First-principles data

InCuO (Cmme), at 5 GPa by SevenNet-l3i5 (machine-learned potential) (remark: doubtful: it relaxed to a cell whose proportions differ from the given one's by over 8%) => mean atomic volume 14.3 Å^3/atom